formula	space group	system	theory	remark	result
SrIrSi (strontium iridium silicide)	P4/nmm	(100)-oriented surface, 8.2 Å film	DFT-PBEsol	-	average DOS within approximately ±0.2 eV of the Fermi level 0.560 states/eV per atom
intermetallic Ti₄In₃	-	(0001)-oriented slab, about 12 Å thick ({0001} on the underlying hexagonal axes), with Mg for the outermost In	DFT-r2SCAN	doubtful	average DOS within approximately ±0.2 eV of the Fermi level 0.772 states/eV per atom; DOS spin polarization near EF -14.72 %; largest local spin magnetic moment μ_spin 1.605 Bohr magnetons
Mo₃CoNi₂Si₃ (molybdenum cobalt nickel silicide)	Imm2	(100)-oriented surface, 5.5 Å film	DFT-HSE06	-	average DOS within approximately ±0.2 eV of the Fermi level 0.561 states/eV per atom
intermetallic SrAu₂Ga₂Sn (112̄0)	P3̄m1	6.8 Å film	HSE12s	-	average DOS within approximately ±0.2 eV of the Fermi level 0.333 states/eV per atom
Cu₂TiTe₃ (copper titanium telluride)	P2₁/m	2D form, 1 layer	r2SCAN+D3(BJ)	-	average DOS within approximately ±0.2 eV of the Fermi level 0.195 states/eV per atom
AsSSc₂ (112̄0)	R3̄m	7.5 Å film	DFT-PBEsol	-	average DOS within approximately ±0.2 eV of the Fermi level 0.538 states/eV per atom
intermetallic Pd₆CuAl₂ (100)	Fmmm	4.0 Å film	HSE12s	doubtful	average DOS within approximately ±0.2 eV of the Fermi level 0.389 states/eV per atom
LaPdAuGe₂ (lanthanum palladium gold germanide)	-	(100)-oriented slab, about 9 Å thick (on the ordered crystal's own axes), with Cd for the outermost Au	DFT-r2SCAN	doubtful	average DOS within approximately ±0.2 eV of the Fermi level 0.467 states/eV per atom
intermetallic Sc₃Mo₄ (100)	I4/mmm	4.8 Å film	DFT-PBEsol	-	average DOS within approximately ±0.2 eV of the Fermi level 1.540 states/eV per atom
PtNiAl3	P3m1	(11-20) surface, 8.2 Å film	DFT-r2SCAN	-	average DOS within approximately ±0.2 eV of the Fermi level 0.342 states/eV per atom
intermetallic Ag₄CuAl₃ (110)	P2/m	12.3 Å film	DFT-PBEsol	-	average DOS within approximately ±0.2 eV of the Fermi level 0.307 states/eV per atom
La3CSb	P63/mmc	(10-10) surface, 6.0 Å film	r2SCAN+SOC	-	average DOS within approximately ±0.2 eV of the Fermi level 1.079 states/eV per atom